{"compound": "Pt2CdB", "space_group": "P-3m1", "method": "r2SCAN", "remark": "doubtful: it relaxed to a cell whose proportions differ from the given one's by over 8%", "minimum optical phonon frequency ω_min at the Γ point (imaginary modes negative) [cm^-1]": 79.14}